When Hf6RhSb2 (space group P-62m) is calculated with r²SCAN, the superconducting temperature at other mu star (0.10) is 0.40 K and the superconducting temperature at other mu star (0.16) is 0.00 K.

When Hf3Te2 (space group I4/mmm) is calculated with r²SCAN, the superconducting temperature at other mu star (0.10) is 0.24 K and the superconducting temperature at other mu star (0.16) is 0.00 K.

We ran r²SCAN on ScO (space group Pmmn, #59) and found that its superconducting temperature at other mu star (0.10) is 0.00 K and its superconducting temperature at other mu star (0.16) is 0.00 K.

When Al2Zr5C3 (space group R-3m, #166) is calculated with r²SCAN, the superconducting temperature at other mu star (0.10) is 0.29 K and the superconducting temperature at other mu star (0.16) is 0.00 K.

When TiNiIrZn (space group I-4m2) is calculated with r²SCAN, the superconducting temperature at other mu star (0.10) is 0.00 K and the superconducting temperature at other mu star (0.16) is 0.00 K.

When Ni5Ba2Ge4 (space group C2/m, #12) is calculated with r²SCAN, the superconducting temperature at other mu star (0.10) is 2.3 K and the superconducting temperature at other mu star (0.16) is 1.0 K.

We ran r²SCAN on Cu2PdMg3Y3 (space group P-62m, #189) and found that its superconducting temperature at other mu star (0.10) is 2.0 K and its superconducting temperature at other mu star (0.16) is 0.72 K.

When Nb4NiSi (space group P4/mcc) is calculated with r²SCAN, the superconducting temperature at other mu star (0.10) is 5.5 K and the superconducting temperature at other mu star (0.16) is 2.6 K.

When C40 TiSi2 (space group P6222, #180) is calculated with r²SCAN, the superconducting temperature at other mu star (0.10) is 0.46 K and the superconducting temperature at other mu star (0.16) is 0.00 K.

We ran r²SCAN on WMo (space group Fd-3m) and found that its superconducting temperature at other mu star (0.10) is 0.16 K and its superconducting temperature at other mu star (0.16) is 0.00 K.

When GaZn15 (space group P-6m2, #187) is calculated with r²SCAN, the superconducting temperature at other mu star (0.10) is 2.5 K and the superconducting temperature at other mu star (0.16) is 1.2 K.

We ran r²SCAN on shandite-type In2Ni3Se2 and found that its superconducting temperature at other mu star (0.10) is 0.10 K and its superconducting temperature at other mu star (0.16) is 0.00 K.